Task: estimate the r2SCAN+rVV10//rev-vdW-DF2 result for the reaction Rh(hfac)(CO)2* → Rh(CO)2* + hfac* on Rh(111) precovered with 4.5 C2H5 per nm² (1.57 nm² cell, hfac: hexafluoroacetylacetonate) (remark: the same calculation in rev-vdW-DF2 missed its lab check on clean surfaces' barriers; the slab's lower magnetic state isn't used).
Answer: energy barrier for the surface reaction from the adsorbed initial state 1.77 eV, transition-state energy referenced to the vapour-phase reactant -1.18 eV and transition-state energy relative to that on the clean surface, both referenced to the gas phase 2.19 eV

Q: What does HSE06 (partly with r2SCAN force constants) + T-matrix and Boltzmann transport give for an Ir substitutional on Al (Ir_Al) in AlN (q = -1, S = 3/2, n_def = 1×10²⁰ cm⁻³, without phonon–carrier scattering, orientational average) (remark: the same calculation in r2SCAN missed its lab check on dopants that give free carriers; the defect's scattering is probably a little low; leaves out scattering by the defect's spin or reorientation)?
A: The κL (300 K, boundary MFP 20 nm) is 28.7 W/m-K, the κL (300 K, boundary MFP 100 nm) is 59.6 W/m-K and the κL (300 K, boundary MFP 1000 nm) is 90.1 W/m-K.

Task: estimate the rev-vdW-DF2 result for an ordered monolayer of the alcohol C8H18O (R-OH → RO* + ½ H2, R = octyl) on pristine Ir(111) (areal density 5.24 nm⁻², 1-molecule supercell).
Answer: number of gauche dihedrals in the tail chains 0 per cell, avg. no. of bonds to substrate 1 per molecule and bond length between the molecule's anchoring O atom and the substrate Ir 2.01 angstrom

Q: What does transition-state theory on rev-vdW-DF2 with r2SCAN+rVV10's prefactor give for a single W adatom on graphene under 3% of biaxial tension (remark: the same calculation in r2SCAN+rVV10 missed its lab check on barriers; assumes that the spin changes freely along the path; functionals disagree on its spin)?
A: The hopping rate per path in the easiest direction at 25 °C is 4.3e+07 s⁻¹, the hopping rate per path in the easiest direction at 100 °C is 3.4e+08 s⁻¹, the hopping rate per path in the easiest direction at 250 °C is 3.6e+09 s⁻¹ and the hopping rate per path in the easiest direction at 400 °C is 1.3e+10 s⁻¹.

Q: What does r2SCAN meta-GGA give for the S-doped (10-13)[1-210] symmetric tilt GB in hcp Ru (most energetically favourable interstice, solute density of one atom per 0.67 nm²) (remark: this method missed its lab check)?
A: The ΔE_seg (bulk Ru substitutional reference, negative = exothermic segregation) is -1.27 eV.

Task: estimate the HSE06 hybrid DFT result for near-interface Ga vacancy in a pseudomorphic Al0.5Ga0.5N/GaN(0001) heterostructure (3.5 Å into the Al0.5Ga0.5N from interface 2, the N-face (000-1) of GaN against Al0.5Ga0.5N, site bonded to 4 N) (remark: one site in one model; this method missed its lab check).
Answer: isotropic part of the 14N hyperfine tensor at the atom with the largest spin, charge state -2 32.0 MHz

Q: What does PBE0-D3(BJ)//ωB97X-D3(BJ) give for the gas-phase adduct of RuO(NH2)2F2 with NH3 preceding protonolysis to RuO(NH2)3F and HF (singlet state) (remark: not checked against measurements)?
A: The enthalpy relative to the separated reactants at 298 K is -27.0 kJ mol⁻¹.

Q: What does detailed balance with unit sticking on RPBE//rev-vdW-DF2 give for CH3CH(CH3)NCH2/NiAl(100) (Al-terminated) (remark: the same calculation in rev-vdW-DF2 missed its lab check on binding energies)?
A: The log10(k_des/s⁻¹) at 200 °C is 1.1, the log10(k_des/s⁻¹) at 300 °C is 4.0 and the log10(k_des/s⁻¹) at 400 °C is 6.1.

Task: estimate the HSE06 hybrid DFT result for an Y substitutional on Zr (Y_Zr) in zircon-type ZrSiO4 (charge 0, spin 1/2, about C1 symmetry, nucleus: Zr with 8 O at 2.06 to 2.31 Å, 2.13 Å from the atom with the most spin) (remark: the defect's images may have set the spin's place).
Answer: ⁹¹Zr nuclear quadrupole coupling constant (NQCC) -21.6 MHz, asymmetry parameter η 0.61, N↑ − N↓ in the atom's Voronoi cell -0.014 electrons, net s-electron spin within the atom's projector augmented-wave sphere -0.003 electrons, PAW-sphere p spin population of the atom -0.001 electrons and d-projected spin magnetization within the atom's PAW sphere -0.010 electrons

Q: What does RPBE ΔSCF on r2SCAN+rVV10 geometries give for a C atom (in C2H4; bonded to 2 H and C, and to 2 Ta of the surface; one of 2 alike) of the adsorbed product of the step Et* → CH2=CH2* + H* (earlier: Et is adsorbed alone) on pristine Ta(110) (θ = 0.81 nm⁻²) (remark: not checked against measurements; the product may have lower forms)?
A: The work-function-corrected C 1s BE shift (adsorbate-free surface Φ added) relative to C bonded to 3 H and C in gas-phase C2H6 is -1.90 eV.

Q: What does rev-vdW-DF2 give for CH2CHCHCH2 on Si-terminated hexagonal MoSi2(10-11) (remark: this method missed its lab check on binding energies)?
A: The Gibbs adsorption energy within the harmonic approximation at 200 °C and 10 Pa is -0.15 eV, the Gibbs adsorption energy within the harmonic approximation at 300 °C and 10 Pa is 0.13 eV and the Gibbs adsorption energy within the harmonic approximation at 400 °C and 10 Pa is 0.41 eV.

Q: What does r2SCAN meta-GGA give for a N–vacancy defect pair (N_Se–V_Se) in ZnSe (defect charge +1, Cs point symmetry) (remark: the structure may be metastable in r2SCAN)?
A: The N–Zn separation averaged over 4 neighbours of the defect's nitrogen atom (64-site supercell, single-k-point sampling) is 1.957 angstrom and the total magnetic moment (spin contribution) is 0 μB.

Task: estimate the HSE06-D3(BJ)//r2SCAN+rVV10 result for the etch step (*Ge)(*Si)(*SiF)GeF + H(g) → (*Si)(*SiF)GeHF + *Ge• (H• breaking the Ge-Ge back bond) on F/Si0.5Ge0.5(100)-(2×1) at a coverage of one F on each dimer atom (at a site with one Ge that starts bonded to F at 1.75, Si at 2.40, Si at 2.47 and Ge at 2.43 Å, whose 2.43 Å bond breaks, 1.22 nm² cell) (remark: not checked against measurements; one random arrangement of the alloy).
Answer: energy change on forming the product from the separated reactants -0.97 eV and energy change on forming the product from the separated reactants at the most favourable site identified -1.05 eV

Q: What does r2SCAN meta-GGA give for a Nb–H defect pair (Nb_Hf–H_i) in monoclinic HfO2 (most stable geometry for each charge state) (remark: not checked against measurements)?
A: The V_rel (q = +1, EF = VBM) is -1.4 Å3 and the relaxation volume at charge +1, Fermi level at the bottom of the conduction band is -0.5 Å3.

Task: estimate the r2SCAN meta-GGA result for diffusion of interstitial Rh in IrSi in Pnma (lattice parameters b < a < c).
Answer: QTAIM charge of Rh in the ground-state configuration -0.50 e, Rh magnetic moment in the lowest-energy configuration 0 μB, relaxation volume Ω_rel of the lowest-energy state 19.3 Å3, shortest Rh-Si distance in the lowest-energy state 2.39 angstrom and shortest Rh-Ir distance in the lowest-energy state 2.78 angstrom

Q: What does harmonic transition-state theory on rev-vdW-DF2 give for the reaction CH3N(CH3)CH2CH2NCH* → CH3N(CH3)CH2CH2N* + CH* on Al-terminated Ni2Al3(10-11) (remark: this method missed its lab check on barriers)?
A: The 200 °C forward rate constant, log10(k/s⁻¹) is 0.1, the 300 °C forward rate constant, log10(k/s⁻¹) is 2.4, the 400 °C forward rate constant, log10(k/s⁻¹) is 4.1 and the log10 of the reverse rate constant in s⁻¹ at 300 °C, per site at unit coverages is -10.8.

Task: estimate the BEEF-vdW on rev-vdW-DF2 geometries result for an ordered monolayer of the thiol C6H6S (R-SH → RS* + ½ H2, R = phenyl) on clean RuAl(110) (areal density 3.19 nm⁻², 2-molecule supercell) (remark: this kind of calculation missed its lab check; r2SCAN+rVV10's magnetism here may be an artefact; such changes were mostly too negative; a ring has leant over, and binds through its carbons).
Answer: work function shift relative to the uncoated surface -1.14 eV

Task: estimate the HISS result for O on N's site near the interface of Al2O3 on GaN(0001) (4.1 Å into the GaN from interface 1, the Ga face, (0001), of GaN against Al2O3) (remark: one site in one model; shallow levels aren't counted).
Answer: q (E_VBM ≤ EF ≤ E_CBM, GaN) 1 e

Q: What does transition-state theory on r2SCAN+rVV10 give for the reaction SiH2Cl2(g) → SiH2Cl* + Cl* (dissociative adsorption; SiH2Cl goes to the Ge atom and Cl to the Ga atom) at the two atoms of one dimer (bare Ge and bare Ga) on otherwise H-terminated Ge(001)-(2×1) (2.56 nm² supercell) (remark: this method missed its lab check on barriers)?
A: The log10(rate/s⁻¹) per free site from the gas at 1 Torr, 300 °C is 0.4, the log10(rate/s⁻¹) per free site from the gas at 1 Torr, 400 °C is 0.6, the log10(rate/s⁻¹) per free site from the gas at 1 Torr, 500 °C is 0.8, the log10 k (s⁻¹) for barrier crossing from the adsorbed state, 300 °C is 7.6, the log10 k (s⁻¹) for barrier crossing from the adsorbed state, 400 °C is 8.3 and the log10 k (s⁻¹) for barrier crossing from the adsorbed state, 500 °C is 8.8.

Task: estimate the r2SCAN molecular dynamics result for the B PKA in BN in F-43m (74 eV transferred to an atom coordinated to 4 N, single event, 184 atoms per cell, 0 K, initial momentum along [0.34 0.92 -1], 49° off the direction to a bonded atom, B lying 2.5 Å downrange at a lateral offset of 0.6 Å).
Answer: excess potential energy over the defect-free crystal at t = 22.65 fs 46.32 eV, excess potential energy over the defect-free crystal at t = 34.66 fs 53.49 eV, excess potential energy over the defect-free crystal at t = 51.6 fs 38.84 eV, excess potential energy over the defect-free crystal at t = 75.95 fs 43.78 eV, excess potential energy over the defect-free crystal at t = 115.38 fs 35.66 eV and excess potential energy over the defect-free crystal at t = 171.25 fs 29.48 eV

Q: What does r2SCAN meta-GGA give for a Ga atom (bonded to 4 O; 2.86 Å from the defect) at interstitial H (charge +1; as a hydroxyl; nearest metals Ga at 2.3 Å, Ga at 2.5 Å, Ga at 2.5 Å, Ga at 2.9 Å and Zn at 3.0 Å) in amorphous InGaZnO_x (In/Ga/Zn molar ratio 2/3/1) (remark: such values missed their lab check; a learned potential made the glass; includes a lasting rearrangement of the glass)?
A: The ⁷¹Ga C_Q is -24.7 MHz and the electric field gradient asymmetry parameter is 0.62.

Q: What does r2SCAN+rVV10 give for the reaction Co(C2H5)* + Cl* + C2H6(g) → Co(C2H5)2* + HCl(g) at the added Co atom (originally bonded to 4 Cl) on CoCl2(10-14) with one added CoCl2 unit (1.49 nm² cell) (remark: not checked against measurements; another spin state is close in energy)?
A: The ΔE_rxn for the ligand-uptake step is 1.60 eV.

Task: estimate the DD-PBE0 on HSE06 geometries result for a F–Zr defect pair (F_O–Zr_Al) in α-Al2O3 (charge -1, spin 1/2, about C1 symmetry, nucleus: Zr with 5 O at 2.06 to 2.37 Å and 1 F at 2.11 Å, part of the defect and with the most spin) (remark: hardly checked against measurements for such a metal; much of the isotropic part may be the PAW potential's error; the isotropic part is numerically unsure by about 3 MHz; the orbital term is left out, and may be large; the isotropic part lacks core polarization).
Answer: a_iso(⁹¹Zr) 67.3 MHz

Task: estimate the LAK ΔSCF on r2SCAN geometries result for an O atom (of a hydroxyl; neighbours Ga at 1.86 Å (which has 4 O), Ga at 1.91 Å (5 O); H at 0.991 Å; 0.99 Å from the defect) at interstitial H (charge -1; as a hydroxyl; nearest metals Ga at 2.5 Å, Ga at 2.5 Å, Ga at 2.7 Å, Ga at 3.2 Å and Ga at 3.2 Å) in Ga2O3 (amorphous) (remark: a learned potential made the glass; metals trap two of the electrons; without the cell's charged background, about 0.2 eV higher per unit of positive charge).
Answer: O 1s chemical shift in binding energy, referenced to the average of all O sites in the defect-free film 0.50 eV

Q: What does r2SCAN ΔSCF give for an In atom (with a share of the trapped electrons; neighbours O at 2.17, 2.17, 2.24, 2.27 and 2.33 Å; H at 2.38 Å; nearest metal In at 3.09 Å; 1.96 Å from the defect) at an O vacancy holding one H (charge -1; as H on metal; the missing O was bonded to 2 In and 2 Ga; nearest metals In at 1.6 Å, In at 2.0 Å, Ga at 2.2 Å, Ga at 3.0 Å and Ga at 3.3 Å) in amorphous In-Ga mixed oxide with a molar In-to-Ga ratio of 2:1 (remark: not checked against measurements; a learned potential made the glass; it may ionize in a larger cell; metals trap two of the electrons, and in HSE06 such forms are almost never as stable as charge +1; includes a lasting rearrangement of the glass; without the cell's charged background, about 0.2 eV higher per unit of positive charge)?
A: The In 3d chemical shift in binding energy, referenced to the average of all In sites in the defect-free film is -0.44 eV.

Task: estimate the r2SCAN meta-GGA result for N at an interstitial site (N_i) in ZnO (q = +1, 2 unpaired spins).
Answer: nearest-neighbor N–O distance 1.27 angstrom and N-Zn bond length (2 nearest Zn atoms) 2.05 angstrom

Task: estimate the PBEsol ΔSCF on HSE06 geometries result for an O atom (bonded to 3 Hf at 2.03 to 2.29 Å; 2.4 Å from the defect's centre; 3.2 Å into the amorphous HfO2 from the SiO2/HfO2 interface nearest the channel's upper face) at an O vacancy (charge 0; 2.9 Å into the amorphous HfO2 from the SiO2/HfO2 interface nearest the channel's upper face) in a stack of Si(110)/SiO2/HfO2 stack (remark: atoms' shifts narrowly missed their lab check; one small model of the interface).
Answer: ΔEB^final(O 1s), screening term only, vs. the same atom without the defect -0.16 eV

Task: estimate the r2SCAN+rVV10 result for the reaction Zn (adatom) + Al (top layer) → Zn (top layer) + Al (adatom) (incorporation of an adatom) on clean (110)-oriented AlAs surface (cell area 1.36 nm²) (remark: charges from the smooth valence density).
Answer: Bader charge of the Zn atom (as an adatom) -0.05 e and Bader charge of the Zn atom (in the top layer) 0.56 e

Task: estimate the transition-state theory on r2SCAN+rVV10 result for the reaction La-O + H2 → La-H + H-O of one molecule with one La-O bond in amorphous phase of La2O3 (attack at the La of one LaO5 unit, on a typical 2.31 Å bond whose leaving O is shared by 4 La at 98°, 103° and 124° to it) (remark: not checked against measurements; a learned potential made the glass; other bonds change too; the search is unsure in glasses with a metal; the attacked bond doesn't fully break; no tunnelling or back reaction).
Answer: base-10 logarithm of the unimolecular rate constant in s⁻¹ for reaction of the pre-reactive complex at 400 °C 11.5, base-10 logarithm of the per-bond reaction rate in s⁻¹ under equilibrium with the gas phase (p = 1 bar, T = 400 °C) 0.1, base-10 logarithm of the unimolecular rate constant in s⁻¹ for reaction of the pre-reactive complex at 900 °C 11.9 and base-10 logarithm of the per-bond reaction rate in s⁻¹ under equilibrium with the gas phase (p = 1 bar, T = 900 °C) 2.8

Task: estimate the optB88-vdW//rev-vdW-DF2 result for the surface reaction HCOOH(ads) → HCO(ads) + OH(ads) on C6H6-covered Mo(110) (1.7 C6H6 per nm²) (supercell area of 1.75 nm²) (remark: not checked against measurements).
Answer: reaction energy for separately adsorbed reactants and products -1.40 eV

Q: What does rev-vdW-DF2 give for the band of the C-H stretch of CH bonded to two C and two W (mixed with the C-H stretch of CH bonded to two C and W; 2 modes per cell) at the reacting site after the step RuCp2 → Ru(C5H5)* + C5H5* on bare W(110) surface (1.1 nm² surface cell) (remark: the product may have lower forms)?
A: The average length of the stretching bonds is 1.092 angstrom.

Q: What does rev-vdW-DF2//r2SCAN+rVV10 give for the reaction Si3H8(g) → Si3H7* + H* (dissociative adsorption) at two bonded surface atoms (bare Ge and bare Ge) on hydrogen-passivated germanium (110) surface outside the reaction site (1.36 nm² supercell) (remark: r2SCAN+rVV10 missed its lab check on barriers; a lower path may exist)?
A: The energy barrier measured from the adsorbed state is 0.94 eV, the apparent activation energy (TS relative to the separated reactants) is 0.47 eV, the reverse activation barrier Ea(rev) is 1.88 eV and the overall kinetic barrier (largest cumulative energy climb between any state and a later one) is 0.94 eV.